Simulation summary

When the reaction AlMe3 → AlMe2* + Me* (AlMe3 = trimethylaluminium) at a full inhibitor layer of butanethiol (bound by BuSH → C4H9S* + ½ H2; 5.7 per nm²), less one molecule per cell, on bare Ru(0001) slab (1.57 nm² supercell, gas pressure 10 Pa) is calculated with transition-state theory on rev-vdW-DF2//r²SCAN+rVV10 (remark: not checked against measurements; from a constrained structure, not a true saddle; the top may be a constrained point on the way into the layer; with estimated vibrations), the log10 of the first-order rate constant for reaction of the adsorbed species, in s⁻¹, at 250 °C is 10.5.

We ran transition-state theory on HSE06-D3(BJ)//r²SCAN+rVV10 on the reaction O-[C6H11]* + MoCl5 → O-MoCl4* + [C6H11]Cl at a full inhibitor layer of 3-hexyne (bound by hexyne + H* → C6H11*; 2.7 per nm²), less one molecule per cell, on model native oxide of Mo: a-MoO₃, 4.1 OH nm⁻² (1.46 nm² supercell, gas pressure 10 Pa) (remark: not checked against measurements; from a constrained structure, not a true saddle; one patch of a glass that a learned potential made; with estimated vibrations) and found that its log10 of the first-order rate constant for reaction of the adsorbed species, in s⁻¹, at 400 °C is 0.4.

When the reaction [C4H10O3P]* + Mo(cht)(CO)3 → [C4H10O3P]Mo(cht)(CO)2* + CO (Mo(cht)(CO)3 = tricarbonyl(cycloheptatriene)molybdenum) at a full inhibitor layer of butylphosphonic acid (bound by BuPO3H2 → PC4H10O3* + ½ H2; 5.9 per nm²) on bare Mo(110) slab (1.54 nm² supercell, gas pressure 10 Pa) is calculated with transition-state theory on rev-vdW-DF2//r²SCAN+rVV10 (remark: not checked against measurements; from a constrained structure, not a true saddle; with estimated vibrations), the log10 of the first-order rate constant for reaction of the adsorbed species, in s⁻¹, at 250 °C is -59.1.

We ran transition-state theory on HSE06-D3(BJ)//r²SCAN+rVV10 on the reaction O-[C3H9Si]* + AlMe2(OiPr) → O-AlMe(OiPr)* + [C3H9Si]Me (AlMe2(OiPr) = isopropoxodimethylaluminium) at a full inhibitor layer of (dimethylamino)trimethylsilane (bound by SiMe3(NMe2) + H* → SiC3H9* + C2H7N; 2.7 per nm²) on a-Al₂O₃ with an OH site density of 7.2 sites/nm² (1.11 nm² supercell, gas pressure 10 Pa) (remark: not checked against measurements; one patch of a glass that a learned potential made; the slab has a lower form; with estimated vibrations) and found that its log10 of the first-order rate constant for reaction of the adsorbed species, in s⁻¹, at 250 °C is -1.5.

When the reaction HfCl4 → HfCl3* + Cl* at a full inhibitor layer of butanethiol (bound by BuSH + OH* → C4H9S* + H2O; 3.3 per nm²) on amorphous HfO2 with 6.7 OH per nm² (1.19 nm² cell, gas at 10 Pa) is calculated with transition-state theory on optB88-vdW//r²SCAN+rVV10 (remark: not checked against measurements; an unconfirmed saddle; one patch of a glass that a learned potential made; with estimated vibrations), the log10 of the first-order rate constant for reaction of the adsorbed species, in s⁻¹, at 250 °C is 5.3.

When the reaction APTES → C9H22NO3Si* + H* (by N-H scission, opening one of the surface's Si-O bonds; APTES = (3-aminopropyl)triethoxysilane) on model SiOCH: methylated a-SiO₂, 2.8 Si-CH₃ nm⁻², 1.4 OH nm⁻² (1.45 nm² supercell, gas pressure 10 Pa) is calculated with transition-state theory on rev-vdW-DF2//r²SCAN+rVV10 (remark: this method missed its lab check on sticking probabilities; one patch of a glass that a learned potential made; the slab may have a lower form; with estimated vibrations), the log10 of the first-order rate constant for reaction of the adsorbed species, in s⁻¹, at 250 °C is -1.3.

We ran transition-state theory on rev-vdW-DF2//r²SCAN+rVV10 on the reaction [C2H5S]* + Hf(NMe2)4 → NMe2* + [C2H5S]Hf(NMe2)3 (Hf(NMe2)4 = tetrakis(dimethylamido)hafnium) at a full inhibitor layer of ethanethiol (bound by EtSH → C2H5S* + ½ H2; 6.1 per nm²), less one molecule per cell, on bare Cu(111) slab (1.48 nm² supercell, gas pressure 10 Pa) (remark: not checked against measurements; from a constrained structure, not a true saddle; with estimated vibrations) and found that its log10 of the first-order rate constant for reaction of the adsorbed species, in s⁻¹, at 250 °C is -11.2.

We ran transition-state theory on optB88-vdW//r²SCAN+rVV10 on the reaction N-H* + Ru(tmm)(CO)3 → N-Ru(CO)3(tmm·H)* (Ru(tmm)(CO)3 = tricarbonyl(trimethylenemethane)ruthenium) at a full inhibitor layer of methanesulfonic acid (bound by MeSO3H + NH2* → CH3SO3* + NH3; 3.4 per nm²) on a-Si₃N₄ surface bearing 4.3 NH₂ groups and 4.3 NH groups per nm² (1.16 nm² supercell, gas pressure 10 Pa) (remark: not checked against measurements; a higher saddle may lie on the way; from a constrained structure, not a true saddle; its edge-sharing tetrahedra may be unusually reactive; one patch of a glass that a learned potential made; the slab has a lower form; the true top may be higher; with estimated vibrations) and found that its log10 of the first-order rate constant for reaction of the adsorbed species, in s⁻¹, at 250 °C is -14.9.

When the reaction MoO2Cl2 → MoO2Cl* + Cl* at a full inhibitor layer of acetic acid (bound by AcOH → C2H3O2* + ½ H2; 7.4 per nm²), less one molecule per cell, on bare W(110) slab (1.48 nm² supercell, gas pressure 10 Pa) is calculated with transition-state theory on rev-vdW-DF2//r²SCAN+rVV10 (remark: not checked against measurements; an unconfirmed saddle; the inhibitors move aside, over an unknown barrier; with estimated vibrations), the log10 of the first-order rate constant for reaction of the adsorbed species, in s⁻¹, at 400 °C is 1.2.

We ran transition-state theory on optB88-vdW//r²SCAN+rVV10 on the reaction [C5H13O2Si]* + Ru(tmm)(CO)3 → [C5H13O2Si]Ru(tmm)(CO)2* + CO (Ru(tmm)(CO)3 = tricarbonyl(trimethylenemethane)ruthenium) at a full inhibitor layer of trimethoxy(propyl)silane (bound by Si(nPr)(OMe)3 + H* → SiC5H13O2* + CH4O; 1.8 per nm²), less one molecule per cell, on TiN(111) terminated by a full O overlayer where the next N plane would sit, with one H per three O (1.62 nm² supercell, gas pressure 10 Pa) (remark: not checked against measurements; with estimated vibrations) and found that its log10 of the first-order rate constant for reaction of the adsorbed species, in s⁻¹, at 250 °C is -3.7.

We ran transition-state theory on optB88-vdW//r²SCAN+rVV10 on the reaction [C2H3O2]* + MoO2Cl2 → Cl* + [C2H3O2]MoO2Cl* at a full inhibitor layer of acetic acid (bound by AcOH + OH* → C2H3O2* + H2O; 4.5 per nm²), less one molecule per cell, on hydroxylated m-ZrO₂(1̄11) surface (4.5 bridging OH/nm²) (1.33 nm² supercell, gas pressure 10 Pa) (remark: not checked against measurements; from a constrained structure, not a true saddle; the constraint may raise the top; with estimated vibrations) and found that its log10 of the first-order rate constant for reaction of the adsorbed species, in s⁻¹, at 400 °C is 0.4.

When the reaction O-H* + Hf(NMe2)4 → O-Hf(NMe2)3* + HNMe2 (Hf(NMe2)4 = tetrakis(dimethylamido)hafnium) at a full inhibitor layer of aniline (bound by aniline + OH* → C6H6N* + H2O; 3.6 per nm²), less one molecule per cell, on (0001) surface of wurtzite CoO bearing 5.7 bridging OH groups per square nanometre, representing cobalt native oxide (1.40 nm² supercell, gas pressure 10 Pa) is calculated with transition-state theory on optB88-vdW//r²SCAN+rVV10 (remark: not checked against measurements; the reference layer relaxed to a lower form; this method nearly closes the oxide's gap; with estimated vibrations), the log10 of the first-order rate constant for reaction of the adsorbed species, in s⁻¹, at 250 °C is 1.4.

When the reaction Hf(NEtMe)4 → Hf(NEtMe)3* + NEtMe* (Hf(NEtMe)4 = tetrakis(ethylmethylamido)hafnium) on a-Ta₂O₅ with an OH site density of 4.7 sites/nm² (1.27 nm² supercell, gas pressure 10 Pa) is calculated with transition-state theory on ωB97M-V//r²SCAN+rVV10 (remark: r2SCAN+rVV10 missed its lab check on sticking probabilities; crowded by its periodic images; one patch of a glass that a learned potential made; other bonds change too; the slab has a lower form; with estimated vibrations), the log10 of the first-order rate constant for reaction of the adsorbed species, in s⁻¹, at 250 °C is 5.5.

When the reaction HfCp(OMe)3 → Hf(C5H5)(OMe)2* + OMe* (HfCp(OMe)3 = (cyclopentadienyl)trimethoxohafnium) on amorphous TiO2 with 4.1 OH per nm² (1.46 nm² cell, gas at 10 Pa) is calculated with transition-state theory on ωB97M-V//r²SCAN+rVV10 (remark: r2SCAN+rVV10 missed its lab check on sticking probabilities; one patch of a glass that a learned potential made; the saddle may be that of another motion; with estimated vibrations), the log10 of the first-order rate constant for reaction of the adsorbed species, in s⁻¹, at 250 °C is 7.2.

We ran transition-state theory on HSE06-D3(BJ)//r²SCAN+rVV10 on the reaction Si-H* + PH3 → Si-PH2* + H2 on H-terminated Si(100)-(2×1), one H per surface dimer atom (1.18 nm² supercell, gas pressure 10 Pa) (remark: r2SCAN+rVV10 missed its lab check on sticking probabilities; with estimated vibrations) and found that its log10 of the first-order rate constant for reaction of the adsorbed species, in s⁻¹, at 250 °C is -8.7.